compound, space group, system, theory, magnetic energy difference E_disordered − E_ordered [meV per spin], ratio of spin-disordered to spin-ordered local moment magnitude [%], change in pressure from ordered to disordered local moments [GPa]
Co₂NiMg₂Se₅, P4̄m2, transition: Néel, r2SCAN meta-GGA, 5, 101, 0.3